{"compound": "a-Al₂O₃ (7.2 F/nm²)", "system": "Cl atom (bonded to Ti, and to Al of the surface; Cl-Ti 2.66 Å, Cl-surface Al 2.30 Å) of intact adsorbed TiCl4, coverage = 0.90/nm2", "method": "r²SCAN on r²SCAN+rVV10 geometries", "remark": "one small patch, and a learned potential made the glass; the surface is metastable, as it has a lower form; partly dissociated, with a bond stretched by over 18%; a bond of the surface opens", "net Bader charge of the chlorine atom in the ground state [e]": -0.79, "atoms-in-molecules (AIM) charge on Cl with the core vacancy present and its charge counted [e]": -0.05, "Bader electrons gained by the adsorbate upon core-hole creation (overestimates the charge transfer)": 0.19}
{"compound": "low-cristobalite SiO₂ (101) facet terminated by single silanols at 4.9/nm²", "system": "Cl atom (in Cl4HOSi2; bonded to Si; one of 4 alike) of the adsorbed product of the step O-Si(SiCl3)Cl2* + H2O → O-Si(SiCl3)Cl(OH)* + HCl (earlier: Si2Cl6 binds at O-H and loses Cl as HCl; SiCl3 = trichlorosilyl), coverage = 0.61/nm2", "method": "r²SCAN on r²SCAN+rVV10 geometries", "remark": "the product may have lower forms", "net Bader charge of the chlorine atom in the ground state [e]": -0.73, "atoms-in-molecules (AIM) charge on Cl with the core vacancy present and its charge counted [e]": 0.04, "Bader electrons gained by the adsorbate upon core-hole creation (overestimates the charge transfer)": 0.08, "CLS_max − CLS_min for Cl 2p3/2 over like atoms (initial state) [eV]": 0.36}
{"compound": "Mo(110), with half a layer of O in threefold hollows (2×1)", "system": "Cl atom (in BCl2; bonded to B) of reacted BCl3 (split into BCl2 (on Mo and O) and Cl (on Mo)), coverage 0.89 per nm²", "method": "r²SCAN on r²SCAN+rVV10 geometries", "remark": "other products may be lower", "net Bader charge of the chlorine atom in the ground state [e]": -0.69, "atoms-in-molecules (AIM) charge on Cl with the core vacancy present and its charge counted [e]": -0.01, "Bader electrons gained by the adsorbate upon core-hole creation (overestimates the charge transfer)": 0.50}
{"compound": "hydroxylated m-HfO₂(-111) with terminal and bridging OH coverages of 2.3 and 2.3 nm⁻²", "system": "Cl atom (bonded to Ti, and to Hf of the surface; one of 2 alike) of intact adsorbed TiCl4, coverage = 0.76/nm2", "method": "r²SCAN on r²SCAN+rVV10 geometries", "remark": "a bond of the surface opens", "net Bader charge of the chlorine atom in the ground state [e]": -0.66, "atoms-in-molecules (AIM) charge on Cl with the core vacancy present and its charge counted [e]": 0.02, "Bader electrons gained by the adsorbate upon core-hole creation (overestimates the charge transfer)": 0.20, "CLS_max − CLS_min for Cl 2p3/2 over like atoms (initial state) [eV]": 0.07}
{"compound": "adsorbate-free Ru (0001) facet", "system": "Cl atom (in AlCl2; bonded to Al, and to Ru of the surface) of reacted AlCl3 (split into AlCl2 (on Ru) and Cl (on Ru)), coverage = 0.99/nm2", "method": "r²SCAN on r²SCAN+rVV10 geometries", "remark": "other products may be lower", "net Bader charge of the chlorine atom in the ground state [e]": -0.70, "atoms-in-molecules (AIM) charge on Cl with the core vacancy present and its charge counted [e]": -0.09, "Bader electrons gained by the adsorbate upon core-hole creation (overestimates the charge transfer)": 0.59}
{"compound": "clean (010)-oriented NiSi surface (Pnma convention, b shorter than a and c)", "system": "Cl atom (bonded to Si, and to Ni of the surface; one of 2 alike) of intact adsorbed SiCl4, coverage = 0.89/nm2", "method": "r²SCAN on r²SCAN+rVV10 geometries", "remark": "the thin slab distorts; the surface is metastable, as it has a lower form; at best metastable, as a reacted form is lower", "net Bader charge of the chlorine atom in the ground state [e]": -0.65, "atoms-in-molecules (AIM) charge on Cl with the core vacancy present and its charge counted [e]": -0.06, "Bader electrons gained by the adsorbate upon core-hole creation (overestimates the charge transfer)": 0.55}
{"compound": "gaseous dichlorobis(cyclopentadienyl)hafnium (HfCp2Cl2)", "system": "Cl atom (bonded to Hf; one of 2 alike), gas phase, single molecule", "method": "r²SCAN on r²SCAN+rVV10 geometries", "net Bader charge of the chlorine atom in the ground state [e]": -0.65, "atoms-in-molecules (AIM) charge on Cl with the core vacancy present and its charge counted [e]": 0.06}
{"compound": "bare Si(100) in the p(2×2) buckled-dimer reconstruction", "system": "Cl atom (bonded to Si of the surface) of the adsorbed product of the step MoO2Cl2 → MoO2Cl* + Cl*, coverage = 0.85/nm2", "method": "r²SCAN on r²SCAN+rVV10 geometries", "remark": "the product may have lower forms; less sure, as electrons probably drifted into a level that the hole pulls down", "atoms-in-molecules (AIM) charge on Cl with the core vacancy present and its charge counted [e]": -0.02, "Bader electrons gained by the adsorbate upon core-hole creation (overestimates the charge transfer)": 0.19}
{"compound": "gaseous chlorosilane (SiH3Cl)", "system": "Cl atom (bonded to Si), gas phase, single molecule", "method": "r²SCAN on r²SCAN+rVV10 geometries", "net Bader charge of the chlorine atom in the ground state [e]": -0.77, "atoms-in-molecules (AIM) charge on Cl with the core vacancy present and its charge counted [e]": 0.05}
{"compound": "bare CoSi2(111), ending in a Si-Co-Si trilayer", "system": "Cl atom (bonded to B, and to Si of the surface; one of 3 alike) of intact adsorbed BCl3, coverage 0.91 per nm²", "method": "r²SCAN on r²SCAN+rVV10 geometries", "remark": "at best metastable, as a reacted form is lower", "net Bader charge of the chlorine atom in the ground state [e]": -0.69, "atoms-in-molecules (AIM) charge on Cl with the core vacancy present and its charge counted [e]": -0.07, "Bader electrons gained by the adsorbate upon core-hole creation (overestimates the charge transfer)": 0.53}
{"compound": "Cu", "space_group": "Fm-3m", "system": "one chlorine atom captured by a single vacancy, Cl coordinated by 12 Cu", "method": "r2SCAN", "q_Bader(Cl) [e]": -0.60, "Cl Bader volume [Å3]": 15.4}
{"compound": "amorphous InGaZnO4 with 6.9 OH per nm²", "system": "Cl atom (in a molecule with no bond to the surface; accepting 2 H bonds from O) of intact adsorbed SiMe3Cl, coverage 0.86 per nm²", "method": "r²SCAN on r²SCAN+rVV10 geometries", "remark": "one small patch, and a learned potential made the glass; the surface is metastable, as it has a lower form; partly dissociated, with a bond stretched by over 18%; at best metastable, as a reacted form is lower", "net Bader charge of the chlorine atom in the ground state [e]": -0.74, "atoms-in-molecules (AIM) charge on Cl with the core vacancy present and its charge counted [e]": 0.02, "Bader electrons gained by the adsorbate upon core-hole creation (overestimates the charge transfer)": 0.15}